Calculated properties

## Si₃₅C₃₇ in P3m1, trigonal
HSE06 hybrid DFT results
computed bandgap: 3.10 eV

## TaOs₂Si (331) in Fm3̄m, cubic
r2SCAN meta-GGA results
work function: 4.80 eV

## RbScOCN₂ in P4/nmm, tetragonal
r2SCAN+rVV10 results
net magnetic moment μ: 0.00 μ_B/atom

## InPt₄Hf₄Sb₃ in P4̄3m, cubic
r2SCAN meta-GGA results
bulk modulus B: 142 GPa

## Al₂CaSiO₆ in P2₁/c, monoclinic
r2SCAN meta-GGA results
modulus of rigidity: 84 GPa
modulus of elasticity: 211 GPa

## WSeS in P321, trigonal
optB86b-vdW results
formation energy from the elements: -0.70 eV atom⁻¹

## Ag3BiCu3O8 in R-3m
r2SCAN meta-GGA results
V/N: 15.3 Å³ per atom

## Zn2ScTi2TaO10 in P21/c
r2SCAN meta-GGA results
D_calc: 5.26 g/cm^3
cohesive energy Ec: 6.22 eV atom⁻¹

## GaCuTeS (201̄) in Cc, monoclinic
r2SCAN meta-GGA results
specific surface energy: 0.41 J/m²

## ZrCaSr₃O₆ in R3̄c, rhombohedral
r2SCAN meta-GGA results
modulus of rigidity: 55 GPa
modulus of elasticity: 140 GPa

## WSiO₅ in P4/n, tetragonal
HSE06 hybrid DFT results
computed bandgap: 4.59 eV

## AcAsS in Pnma
r2SCAN meta-GGA results
modulus of rigidity: 39 GPa
modulus of elasticity: 99 GPa